Q: What does rev-vdW-DF2 give for ZrTiTe4 in P2/m (remark: doubtful)?
A: The near-Fermi-level density of states (DOS, window half-width ≈ 0.4 eV) is 0.451 states/eV per atom.

Q: What does HSE06 give for Hf2Ni2Si3Zr in #12?
A: The near-Fermi-level density of states (DOS, window half-width ≈ 0.4 eV) is 0.351 states/eV per atom.

Task: estimate the PBEsol result for the neutral point defect H_i in AlPt5Sn in #123 (28-atom supercell).
Answer: near-Fermi-level density of states (DOS, window half-width ≈ 0.4 eV) 0.409 states/eV per atom

Task: estimate the SCAN+rVV10 result for Te substituting for S (site 3 of 3) in Ta2WS5Se in Cm (1 in 20).
Answer: near-Fermi-level density of states (DOS, window half-width ≈ 0.4 eV) 0.496 states/eV per atom